First-principles data

- Si, substitutional Te impurity paired with interstitial C (Te(Si)–C(i)), charge +2, C1 symmetry, local vibrational mode: the highest of 5, mainly a stretch of Si-C: HSE06 at r2SCAN's lattice harmonic mode frequency ω (64-site supercell, Brillouin zone sampled at one point) 899 1/cm
- α-cristobalite SiO2(101) slab bearing 4.9 single silanols (≡Si-OH) per square nanometer of surface, band of the rock of CH3 bonded to N (mixed with the symmetric N-C stretch of CH3 bonded to N; the 5th highest in wavenumber of 5 such; one mode per cell) at the reacting site after the step O-H* + SiMe2(NMe2)2 → O-SiMe(NMe2)2* + CH4, lateral cell size 1.6 nm²: rev-vdW-DF2 (remark: such values missed their lab check in r2SCAN+rVV10; the product may have lower forms) harmonic frequency 998 1/cm
- β-Si3N4(0001) with surface densities of 6.0 nm⁻² for NH2 and 6.0 nm⁻² for NH, band of the Si-N stretch of NH2 bonded to Si (mixed with the motion of the slab's own bonds; 3 modes per cell) at the reacting site before the step N-H* + Hf(NEtMe)4 → N-Hf(NEtMe)3* + HNEtMe, lateral cell size 1.5 nm²: rev-vdW-DF2 (remark: such values missed their lab check in r2SCAN+rVV10) ω_harm (intensity-weighted mean) 807 1/cm
- monoclinic HfO2, Si-on-Hf substitution paired with a Ti-on-Hf substitution (SiHf–TiHf), charge 0, C1 symmetry, local vibrational mode: the 2nd highest of 2, mainly a stretch of O-Si: RPBE at r2SCAN's lattice (remark: its lab check passed, but had no case like this; may lie within the host's longitudinal optical band) harmonic vibrational frequency 827 1/cm